DFT results

1. NaLiCoSnO4 in P2/m: PBEsol (remark: doubtful: the cell and its end members may not have kept one structure) mixing energy relative to Na2CoSnO4 and Li2CoSnO4 in the P2/m structure 30.80 meV/atom